Sr3Ti2ZrO9 (space group P-3m1), -1.2% biaxial strain in the (0001) plane
functional: evGW@r²SCAN
calculated electronic band gap: 4.81 eV

In2AlP2N (space group P3m1)
functional: B1WC
remark: doubtful: the run may have ended in a false, metastable or unconverged electronic or spin state
calculated electronic band gap: 0.26 eV

LiNbO3 (space group P-1)
functional: DD-r²SCANH
calculated electronic band gap: 6.27 eV
measured: LiNbO3 (R3c): optical gap 3.8 eV (single crystal, onset of fundamental absorption, approximate)

ZrNb2C2 (space group R-3m), on the lattice of TaNb2C2
functional: HSE03
calculated electronic band gap: 0.00 eV